{"formula": "FeCoB2", "sg": "P21/m", "case": "+0.8% biaxial strain in the (001) plane", "xc": "PBE", "net moment [μB/atom]": 0.3}
{"formula": "TlInAs2", "sg": "P4/mmm", "xc": "PBE", "density of states within about 0.2 eV of the Fermi level [states/eV per atom]": 0.408, "mean Fermi velocity [10⁵ m/s]": 7.905}
{"formula": "rhombohedral Bi2LiKO6", "sg": "R3m", "xc": "r²SCAN", "density of states within about 0.2 eV of the Fermi level [states/eV per atom]": 1.077}
{"formula": "tetragonal VTiCa2O6", "sg": "P4/mmm", "case": "at 6 GPa", "xc": "CHGNet 0.3.0 (machine-learned potential)", "volume [Å³/atom]": 11}
{"formula": "6H-ZnSe", "case": "initial space group P63mc", "measured": "ZnSe (F-43m): longitudinal speed of sound = 4.27 km/s (298 K), transverse speed of sound = 2.46 km/s, Debye temperature = 271 K (calorimetric, extrapolated to 0 K); ZnSe (zinc blende, F-43m): Poisson's ratio = 0.28", "xc": "Stillinger-Weber (force field)", "elastic constant C44 [GPa]": 25.10, "energy relative to the wurtzite structure [meV/atom]": 0.00, "Poisson's ratio (Hill average)": 0.311, "longitudinal speed of sound in a polycrystal [km/s]": 4.332, "transverse speed of sound in a polycrystal [km/s]": 2.267, "elastic Debye temperature [K]": 266.3}
{"formula": "cubic ZrZnF6", "sg": "Fm-3m", "xc": "PBE+U", "volume [Å³/atom]": 17}
{"formula": "orthorhombic GaCrS2I2", "sg": "Pmm2", "xc": "HSEsol", "largest spin moment on one atom [μB]": 3.116}
{"formula": "hcp Pd", "sg": "P6_3/mmc", "xc": "GFN1-xTB (tight binding)", "remark": "without LO-TO splitting", "top optical phonon [cm-1]": 183}
{"formula": "hexagonal GeSb4Te7", "case": "strained +4.5% in shear between [11-20] and [0001]", "xc": "HSE06@PBE", "remark": "doubtful: the step to a band edge, which was taken from another method's bands, may not hold here", "theoretical smallest direct gap [eV]": 0.224}
{"formula": "PtSnS2Se2", "case": "free-standing 2D crystal, +2% in-plane uniaxial strain perpendicular to the shortest lattice vector", "xc": "PBE0@PBE", "theoretical smallest direct gap [eV]": 2.609}
{"formula": "cubic NiCaH3", "sg": "Pm-3m", "xc": "LDA", "theoretical band gap [eV]": 0.0}
{"formula": "hexagonal Ni5Lu", "sg": "P6/mmm", "xc": "RPBE", "density of states within about 0.2 eV of the Fermi level [states/eV per atom]": 0.995, "spin polarisation near the Fermi level [%]": -40.10, "largest spin moment on one atom [μB]": 0.390}